1. LiAsP3O10H [C2]: GGA-PBEsol mean distance from the As site to its 6 nearest neighbours 2.146 Å
2. Ge2As2S2Te3 [Cm]: r2SCAN meta-GGA mean distance from the As site to its 6 nearest neighbours 2.932 Å
3. Pb2AsPS6 [C2/m]: GGA-PBE mean distance from the As site to its 6 nearest neighbours 2.574 Å
4. AsSbSe2Te [P2/m]: PBE+D3(BJ) mean distance from the As site to its 6 nearest neighbours 2.831 Å
5. InAsOF5 [C2/m]: GGA-PBEsol mean distance from the As site to its 6 nearest neighbours 1.802 Å
6. AsVSe2Te2 [P2/m]: PBE+D3(BJ) mean distance from the As site to its 6 nearest neighbours 2.687 Å
7. Bi2As4SeTe8 [Cm]: r²SCAN+D3(BJ) mean distance from the As site to its 6 nearest neighbours 2.913 Å